DFT results

## YSc4AlN6 (space group C2/m)
SCAN results
remark: doubtful: it includes the strain energy of another functional's geometry
mixing enthalpy with respect to C2/m YSc₅N₆ and C2/m YAl₅N₆: 62.92 meV/atom